- La2Zn3Ge (space group Pmm2), mercury atom occupying a zinc lattice site (Hg_{Zn}) (next to 2 Ge and 1 Zn), 1 of 12 replaced: DFT-r2SCAN substitution energy 0.02 eV
- WMoO4 (space group C2/m), In substituting for Mo, 1 in 6: DFT-r2SCAN substitution energy 2.01 eV
- RbMnO4 (space group Pnma), rhenium atom occupying a manganese lattice site (Re_{Mn}), 1 of 4 replaced: DFT-HSE06 substitution energy -4.60 eV
- hexagonal PdTe, niobium atom occupying a palladium lattice site (Nb_{Pd}), 1 of 16 replaced: optPBE-vdW (remark: doubtful: it includes the strain energy of another functional's geometry) substitution energy 0.54 eV
- ordered W1.5Mo1.5Al (space group Pmm2), indium atom occupying an aluminum lattice site (In_{Al}) (site 1 of 2), 1 of 8 replaced: DFT-PBEsol substitution energy 1.70 eV
- AuCu2Zn (space group I4/mmm), In substituting for Au, 1 in 8: MS-B86bl (remark: doubtful: it includes the strain energy of another functional's geometry) substitution energy 0.71 eV
- InGaZnO4 (space group R3m), selenium atom occupying a gallium lattice site (Se_{Ga}), 1 of 4 replaced: DFT-PBEsol substitution energy 5.31 eV
- TaNb2Ru5 (space group Pbam), zirconium atom occupying a tantalum lattice site (Zr_{Ta}), 1 of 4 replaced: DFT-HSE06 (remark: doubtful: it includes the strain energy of another functional's geometry) substitution energy 0.37 eV